DFT results

compound; symmetry; system; method; remark; result; expt.
MgGaTlSe2Te2; C2, no. 5; +4.5% shear deformation between [001] and [010]; PET-MAD-S 1.6 (machine-learned potential); -; min. optical phonon freq. at Γ (imag. as negative) 54.48 1/cm; -
Sr2Cr2OSe2F2; I4/mmm, no. 139; under 12 GPa pressure; PET-OMat-S (machine-learned potential); -; average volume per atom 15.8 A^3/atom; -
Ta2Ti2GeSi; P4mm, no. 99; -; AM05; -; average volume per atom 15.5 A^3/atom; -
CoBa2I6; C2/m, no. 12; -; rVV10; -; magnetic moment per atom 0.33 μB/atom; -
ordered Sn0.375Ge0.625; P-4m2, no. 115; (110) plane strained biaxially by -0.75%; DFT (r2SCAN); -; computed band-gap energy 0.00 eV; -
ordered Sn0.4Ge0.2Si0.4; R-3m, no. 166; (0001) plane strained biaxially by +0.8%; DFT (r2SCAN); -; min. optical phonon freq. at Γ (imag. as negative) 33.43 1/cm; -
GaBP2; R3m, no. 160; -; DFT-PBEsol; doubtful; "⟨ε∞⟩ 10.67; average lattice thermal conductivity at room temperature 52.77 W m-1 K-1; in-plane (⊥ c) lattice thermal conductivity at room temperature 53.59 W m-1 K-1; c-axis component of the lattice thermal conductivity tensor at room temperature 51.12 W m-1 K-1; isotopically pure lattice thermal conductivity κ_pure at room temperature, averaged over x, y and z 56.92 W m-1 K-1; polarization-averaged long-wavelength refractive index 3.267"; -
Ba5Nb4O15; P-3m1; -; DFT (r2SCAN); -; "a-axis lattice constant 5.811 angstrom; lattice parameter c 11.82 angstrom; calculated density 6.237 g/cm3; average nearest-neighbor distance ⟨dNN⟩ 2.097 angstrom"; a = 5.788, c = 11.778 Å (5H)
Zr2SSeTe2; P3m1, no. 156; under 0.5 GPa pressure; rVV10; -; min. optical phonon freq. at Γ (imag. as negative) 25.96 1/cm; -
Ta4Mn; I4/m, no. 87; -; DFT-PBEsol; -; min. optical phonon freq. at Γ (imag. as negative) 120.8 1/cm; -
Ga4Al3PAs6; R3m, no. 160; uniaxial [0001] strain of -3%; optB86b-vdW; -; computed band-gap energy 0.71 eV; -
AgTaO3; Pm-3m, no. 221; -; SOGGA; without LO-TO splitting; ω_max(Γ) 569 1/cm; -